First-principles data

Measurements on SiC (P63mc) find a = 3.08 Å (4H, may contain about 1 at% Al, X-ray diffraction) and a density of 3.2 g/cm³ (4H).
Q: What does DFT-PBEsol give for 4H-SiC?
A: The unit-cell edge length a is 3.078 Å, the cell length c is 10.08 Å, the mass density is 3.221 g/cm³, the average nearest-neighbor distance ⟨dNN⟩ is 1.885 Å and the minimum interatomic distance excluding H atoms is 1.883 Å.